- Pd5SnSe2, neutral Se-on-Sn antisite in a sheet, 32-atom cell, from the pure elements: r²SCAN+D3(BJ) formation energy E_f 2.46 eV
- Ag4YLa5(110) surface (space group P4/mmm), 5.3 Å thick: r2SCAN work function 2.80 eV
- CuHf6Te2, film, in (10-10) orientation,, ≈13-Å-thick layer, indices in the ordered crystal's lattice basis: rev-vdW-DF2 computed band gap E_g 0.00 eV
- NiPdZr2Ge4 (space group Pm), Ge-site In (InGe) (next to 3 Ge, 2 Ni, 2 Pd and 2 Zr), on 1 of 16 sublattice sites: r2SCAN cell parameter a 5.505 Å, b 4.025 Å, unit-cell parameter c 6.187 Å, ⟨d_NN⟩ (dopant site, 9-fold coordination) 2.834 Å, per-atom volume change ΔV/V_0 0.610 %
- Ni4CaSi2(101) surface (space group I4/mcm), 10.1 Å thick: r2SCAN (remark: doubtful: the cells may differ in a second way, such as a distortion that only some of them made, so their differences needn't come from the stated change) N(E) within ~0.2 eV of E_F 0.541 states/eV per atom
- CsNa2Bi (space group P-3m1): PBEsol (remark: without LO-TO splitting) top zone-centre optical mode 158 cm⁻¹
- CoRh2Ru (space group R-3m): MACE-MPA-0 (machine-learned potential) minimum optical phonon frequency ω_min at the Γ point (imaginary modes negative) 97.52 cm⁻¹
- Ga4IrCa(001) surface (space group Pmma), 20.7 Å thick: PBEsol γ_surf 1.07 J/m^2
- Zn5Cd3S5Se3 (space group P1), neutral S-on-Se antisite (SSe) (next to 3 Cd and 1 Zn), 32-atom cell, μ_i = μ_i(pure element): HSE06 formation energy E_f -0.21 eV
- GaTi3C (space group P4/mbm): PBEsol incompressibility 166 GPa
- HfNbO4 (space group P-421m): r2SCAN cell parameter a 4.810 Å, unit-cell parameter c 6.304 Å
- AgIn5Te8 (space group P-42m), As substituting for Te (next to 3 In), 1 in 16: DSH computed energy separation between the highest filled and lowest empty states 0.000 eV, net spin magnetisation per cell 1 μ_B, maximum local spin moment 0.182 μ_B